First-principles data

When Cd4Zn3S5Te2 (R3m, #160) (-0.5% biaxial strain parallel to (0001)) is calculated with Stillinger-Weber (force field), the energy relative to the unstrained cell is 0.611 meV/atom and the mean in-plane stress, positive in tension is -0.796 GPa. We ran PBEsol on CdInGaSe2Te2 (C2) (+2.4% uniaxial strain along [001], other dimensions held) and found that its energy relative to the unstrained cell is 2.353 meV/atom and its uniaxial stress, positive in tension is 1.020 GPa.